InGaZnO4 in the amorphous state, O atom (bonded to 1 In, 2 Ga and 1 Zn; 3.23 Å from the defect) at an O vacancy (charge +2; the missing O was bonded to 3 In and 1 Ga; nearest metals Ga at 2.1 Å, In at 2.3 Å, In at 2.4 Å, In at 2.5 Å and Zn at 3.1 Å) | LAK on r²SCAN geometries (remark: such values missed their lab check; a learned potential made the glass; includes a lasting rearrangement of the glass) | oxygen-17 quadrupolar coupling C_Q: 2.67 MHz